DFT results

At the HSE06 level, a Zn interstitial (Zn_i) in cubic Sc2O3 (Ia-3, cubic) (remark: a lower state may be missing; the host's gap may be too narrow; this method missed its lab check) shows a charge-state transition level (0/+2) referenced to the VBM of 4.57 eV, a charge-state transition level (0/+2) under the CBM of 1.15 eV, a charge-state transition level (−2/0) referenced to the VBM of 5.34 eV and a charge-state transition level (−2/0) under the CBM of 0.38 eV.
According to transition-state theory on optB88-vdW//r²SCAN+rVV10, bis(ethylcyclopentadienyl)ruthenium adsorbed on a full inhibitor layer of (dimethylamino)trimethylsilane (bound by SiMe3(NMe2) + H* → SiC3H9* + C2H7N; 3.0 per nm²) on hydroxylated (-111) surface of monoclinic ZrO2, with 4.5 bridging OH groups per nm² (1.33 nm² cell) (remark: not checked against measurements; with estimated vibrations) has a log10(k_des/s⁻¹) for molecular desorption at 150 °C of 10.5, a log10(k_des/s⁻¹) for molecular desorption at 250 °C of 12.0 and a log10(k_des/s⁻¹) for molecular desorption at 350 °C of 13.0.
At the r²SCAN+rVV10 level, Gd-doped layered hexagonal Al0.75Sc0.25N (8.33% of cation sites, layers held flat) (stress-free, one quasi-random Al32Sc12Gd4N48 cell) shows a mean qB(Al) of 2.50 e, a mean qB(Gd) of 1.85 e, a mean qB(Sc) of 1.88 e and a mean qB(N) of -2.29 e.
At the rev-vdW-DF2 level, atomic Al adsorbed on Al-terminated θ-CuAl2(001) precovered with 15.7 Al per nm² (1.46 nm² cell) (remark: the surface itself rearranges) shows a net charge of the adsorbed species by Bader analysis of -0.03 e, an adsorbate-induced work function change of -0.03 eV and a highest unscaled harmonic adsorbate frequency ω_max of 248 cm⁻¹.